Calculated properties

Within PBEsol, AuBi₄Pd₂ [R-3m, #166] is found to have a volume of 24.4 Å³/atom.